Calculated properties

crystal	symmetry	method	remark	result	experiment
InIr	Pm-3m, no. 221	DFT (PBEsol)	without LO-TO splitting	highest optical phonon frequency at Γ 163 cm^-1	-
rutile HfO2	-	r2SCAN meta-GGA	-	theoretical bandgap 4.52 eV	HfO2 (phase not stated): band gap 5.8 eV